DFT results

Within WC, LiCu2Au in I-4m2, tetragonal is found to have a formation enthalpy of -0.16 eV/atom.
Zn3NaTlO4 in Cm, monoclinic was studied in DFT (r2SCAN), where its formation enthalpy equals -1.43 eV/atom.
Sn2Ba7Li2P12O40 in P-1, triclinic was studied in vdW-DF-cx, where its formation enthalpy equals -2.65 eV/atom.
Within hybrid DFT (HSE06), In3MgIr in Pm-3m, cubic (remark: doubtful: it includes the strain energy of another functional's geometry) is found to have a formation enthalpy of -0.06 eV/atom.
CoTi2Te4 in C2/m was studied in optB88-vdW (remark: doubtful: it includes the strain energy of another functional's geometry), where its formation enthalpy equals -0.53 eV/atom.
Within N12, Al4Au2Pd in R-3m, rhombohedral is found to have a formation enthalpy of -0.28 eV/atom.
Zr3Se5Te in R3, rhombohedral was studied in N12 (remark: doubtful: it includes the strain energy of another functional's geometry), where its formation enthalpy equals -1.18 eV/atom.
LuGe3 in Cmcm, orthorhombic was studied in AM05 (remark: doubtful: it includes the strain energy of another functional's geometry), where its formation enthalpy equals -0.46 eV/atom.
Within DFT (r2SCAN), ZnCu6Ni in P4/mmm, tetragonal is found to have a formation enthalpy of -0.03 eV/atom.
GaMnPdBa in R3m, rhombohedral was studied in DFT (LDA) (remark: doubtful: it includes the strain energy of another functional's geometry), where its formation enthalpy equals -0.13 eV/atom.
In2BaO4 in R-3m, rhombohedral was studied in rev-vdW-DF2, where its formation enthalpy equals -1.98 eV/atom.
Within DFT-PBEsol, BiLiBaTe3 in P21/m, monoclinic is found to have a formation enthalpy of -0.93 eV/atom.
Sn2Zn4Rh8CdMg in I4/mmm, tetragonal was studied in DFT-PBEsol, where its formation enthalpy equals -0.45 eV/atom.
BaAgPO4 in P-42c was studied in SevenNet-0 (machine-learned potential), where its formation enthalpy equals -2.11 eV/atom.
Within DFT-PBEsol, VNbB6 in Cm, monoclinic is found to have a formation enthalpy of -0.48 eV/atom.
Within DFT (LDA), C10H6As4O4 in Fmmm, orthorhombic (remark: doubtful: it includes the strain energy of another functional's geometry) is found to have a formation enthalpy of -0.12 eV/atom.
In4Cu4AgCo3 in P3m1, trigonal was studied in DFT-PBEsol, where its formation enthalpy equals 0.18 eV/atom.
Ni3Cd in I4/mmm was studied in RPA@PBEsol (remark: doubtful: it includes the strain energy of another functional's geometry), where its formation enthalpy equals 0.06 eV/atom.
Ni2RhCo7 in P3m1, trigonal was studied in MACE-MPA-0 (machine-learned potential), where its formation enthalpy equals 0.04 eV/atom.
Within DFT (r2SCAN), LaMoO4 in I41/amd (remark: doubtful: it includes the strain energy of another functional's geometry) is found to have a formation enthalpy of -2.86 eV/atom.
Within PET-OMAD-S (machine-learned potential), ZnNaSeH in R-3m, rhombohedral is found to have a formation enthalpy of -0.57 eV/atom.
AuScHg in P63/mmc, hexagonal was studied in DFT (LDA) (remark: doubtful: it includes the strain energy of another functional's geometry), where its formation enthalpy equals -0.68 eV/atom.
Within DFT-PBEsol, LiEuTeF in P4/nmm, tetragonal is found to have a formation enthalpy of -2.24 eV/atom.
Mo2Br7Cl in Cm, monoclinic was studied in r2SCAN+rVV10, where its formation enthalpy equals -0.92 eV/atom.
Within DFT (r2SCAN), Sr2PdAl in R3m is found to have a formation enthalpy of -0.50 eV/atom.
Pd8Hf in I4/mmm, tetragonal was studied in hybrid DFT (HSE06), where its formation enthalpy equals -0.56 eV/atom.
HgNi2AgSc4 in R-3m, rhombohedral was studied in BEEF-vdW, where its formation enthalpy equals -0.31 eV/atom.
Within PET-OMat-S (machine-learned potential), PuGa3 in Pm-3m is found to have a formation enthalpy of -0.42 eV/atom.
Co2SbO6 in P-31m was studied in DFT (LDA) (remark: doubtful: it includes the strain energy of another functional's geometry), where its formation enthalpy equals -1.49 eV/atom.
AlInNSb in P3m1, trigonal was studied in hybrid DFT (HSE06) (remark: doubtful: it includes the strain energy of another functional's geometry), where its formation enthalpy equals -0.13 eV/atom.
Within MACE-MPA-0 (machine-learned potential), RuPt6Ag3 in P3m1 is found to have a formation enthalpy of 0.03 eV/atom.
Within PET-OMAD-S (machine-learned potential), GeHf4S7Se3 in P3m1, trigonal (remark: doubtful: it includes the strain energy of another functional's geometry) is found to have a formation enthalpy of -1.26 eV/atom.